HSE06 predicts that Zn3MgO2S2 in Pmm2 (remark: doubtful: the cell and its end members may not have kept one structure) has a mixing energy relative to Mg2OS and Zn2OS in the Pmmn structure of -40.02 meV atom⁻¹.